DFT results

crystal & space group & case & functional & remark & result \\
\hline
YInTeSe & R3m & - & r2SCAN+rVV10 & - & energy of formation -1.30 eV per atom \\
cuspidine (Ca4Si2O7F2) & - & Dy at the Ca position, Wyckoff 4e, x = 0.03, y = 0.08, z = 0.32 & r2SCAN with HSE06 band edges & - & unpaired electrons outside 4f shells (charge +1) 0.00; unpaired electrons outside 4f shells (charge 0) 1; unpaired electrons outside 4f shells (charge -1) 0.00 \\
MgHgSi2P4 & I-4 & La at the Hg position, at the chemical potential limit most favorable to the defect & r2SCAN with HSE06 band edges & - & formation energy with Fermi level at valence band top (charge +1) 0.83 eV; formation energy with Fermi level at valence band top (charge -1) 5.21 eV; formation energy with Fermi level at valence band top (charge -2) 7.85 eV \\
Ag2CdGeS4 & Pmn21 & Ag migration by the vacancy mechanism, charge: 1, path: the easiest & r2SCAN on a learned potential's paths & - & migration barrier 0.54 eV \\
ZnIn2Te3Se & P1 & Sn at the In position, 1a site (0.24, 0.76, 0.48), most favorable growth conditions for the defect & r2SCAN+rVV10 with HSE06 band edges & - & formation energy with Fermi level in mid gap 0.61 eV \\
(1 1 0) RhPt4 surface & I4/m & top layer a half-occupied layer of Rh, then Pt & r2SCAN meta-GGA & - & outer atoms move out from slab middle (Rh) -0.27 Å \\
(10-11) Ca2NiAl3 surface & P63/mmc & top layer a half-occupied layer of Ca, then Al and, on the other side, top layer a half-occupied layer of Ca, then Ca and 2 Al & r2SCAN meta-GGA & - & mean surface energy 1.11 J/m²; mean tensile surface stress averaged over directions 1.3 N/m \\
Sr3SbBO3 & P63/mmc & La at the Sr position, crystallographic site 2b, atomic coordinates (0, 0, 0.25) & r2SCAN with HSE06 band edges & further charges may be stable & unpaired electrons (charge +1) 0.00; unpaired electrons (charge 0) 1 \\
(1 1 0) Cs2GeSe4 surface & C2/m & top layer Cs, then Se, from the bulk band edges & HSE06 hybrid DFT & - & ionization potential 4.78 eV \\
MgGeN2 & I-42d & native N interstitial & r2SCAN with HSE06 band edges & - & unpaired electrons (charge +2) 1; unpaired electrons (charge +1) 2; unpaired electrons (charge 0) 1; unpaired electrons (charge -1) 0.00 \\
CsAs2Se3 & Pnma & interstitial H & HSE06 hybrid DFT & - & transition level above valence band (+1/-1) 1.05 eV; transition level below conduction band (+1/-1) 1.03 eV \\
Bi2Ge2Te5 & P-3m1 & - & HSE06 hybrid DFT & - & theoretical layer band gap 1.25 eV \\
Sr3MgPtO6 & R-3c & F on O's site, in the growth that favours it most & r2SCAN with HSE06 band edges & - & formation energy with Fermi level in mid gap 2.02 eV \\
CaF2 & Fm-3m & Na on Ca's site next to O on F's site & HSE06 hybrid DFT & - & binding energy (positive if they attract) (Na_Ca(-1) + O_F(0) → Na_Ca–O_F(-1)) 0.11 eV; binding energy (positive if they attract) (Na_Ca(-1) + O_F(-1) → Na_Ca–O_F(-2)) -0.95 eV \\
monoclinic GaTe & C2/m & As at the Te position, Wyckoff position 4i (0.34, 0, 0.32), at the chemical potential limit that most favours the defect & r2SCAN+rVV10 with HSE06 band edges & - & formation energy with Fermi level at valence band top (charge 0) 1.08 eV; formation energy with Fermi level at valence band top (charge -1) 1.13 eV \\
diamond-cubic Ge & Fd-3m & H interstitial paired with a F interstitial & HSE06 hybrid DFT & shallow levels aren't counted & only stable charge 0 e \\
AgInSeS & Cc & Ag-site vacancy, at the chemical potential limit most favorable to the defect & r2SCAN+rVV10 with HSE06 band edges & - & formation energy with Fermi level in mid gap 0.55 eV \\
(0 1 0) La6RhGe2S14 surface & P1 & top layer S, then S and La & r2SCAN meta-GGA & - & mean surface energy 0.68 J/m²; empty surface states below conduction bottom 0.13 eV; mean tensile surface stress averaged over directions 0.8 N/m \\
anti-CdI2-type Ti2O & - & tellurium dissolved at low concentration & r2SCAN meta-GGA & it replaces Ti & heat of solution at saturation 3.16 eV; change of volume 10.3 Å³ per solute atom \\
zinc-blende GaAs & - & interstitial P (P_i) diffusion, 1+ charge state & RPA+ on HSE06's orbitals & - & migration barrier (in all three dimensions) 0.68 eV \\
scheelite-type SrMoO4 & I41/a & Mo on Sr's site & r2SCAN with HSE06 band edges & - & unpaired electrons (charge +4) 0.00; unpaired electrons (charge +3) 1; unpaired electrons (charge +2) 2; unpaired electrons (charge +1) 3; unpaired electrons (charge 0) 0.00; unpaired electrons (charge -1) 1 \\
CsTmZnTe3 & Cmcm & Li on Zn's site, in the growth that favours it most & r2SCAN+rVV10 with HSE06 band edges & - & formation energy with Fermi level in mid gap -0.46 eV \\
(0 0 1) BaCrS2 surface & P4/nmm & top layer S, then Ba & r2SCAN meta-GGA & - & tensile surface stress averaged over directions 0.8 N/m \\
PdCrTe4 & P2/m & - & r2SCAN+rVV10 & - & layer thickness between outermost nuclei 3.24 Å; layer spacing in the crystal 5.56 Å; shortest contact between layers 3.43 Å \\